First-principles data

tetragonal cesium cobalt oxide (Cs₃Co₄O₈) (space group #81) by DFT-HSE06 => band gap by HSE06 2.66 eV